Q: What does HSE06 give for the point defect Rb(Cs) (site 1 of 2) in tetragonal Cs3 O4 Re1 [I-42m] (1 in every 12 substituted) (remark: doubtful: it includes the strain energy of another functional's geometry)?
A: The substitutional energy is 0.10 eV.

Q: What does HSE06 give for the point defect Zn(Ca) in monoclinic monocalcium aluminate [P2_1/m] (1 in every 4 substituted) (remark: doubtful: it includes the strain energy of another functional's geometry)?
A: The substitutional energy is 4.37 eV.

Q: What does r2SCAN+D4 give for the point defect Au(Hg) in orthorhombic Cd2 Hg2 Se1 Te3 [Pmm2] (1 in every 8 substituted)?
A: The substitutional energy is 0.90 eV.

Task: estimate the rSCAN result for the point defect Bi(Te) in monoclinic Ga2 Se1 Te2 [Cm] (1 in every 14 substituted) (remark: doubtful: it includes the strain energy of another functional's geometry).
Answer: substitutional energy 1.47 eV

Task: estimate the r2SCAN+SOC result for Lu substituting for Mg (4-fold site) in Mg2SiO4 [Cmc21] (1 in 12).
Answer: substitutional energy 1.98 eV

Task: estimate the rev-vdW-DF2 result for Ni substituting for Mg in zinc-blende MgSe [F-43m] (1 in 27) (remark: doubtful: it includes the strain energy of another functional's geometry).
Answer: substitutional energy 3.40 eV

Q: What does r2SCAN+SOC give for the point defect Rh(Nb) in hexagonal Nb3 Se4 [P6_3/m] (1 in every 12 substituted) (remark: doubtful: it includes the strain energy of another functional's geometry)?
A: The substitutional energy is 1.77 eV.

Q: What does PBEsol give for the point defect Sb(S) (site 1 of 3) in orthorhombic Ag1 Cu2 P1 S4 [Pmn2_1] (1 in every 16 substituted)?
A: The substitutional energy is 1.97 eV.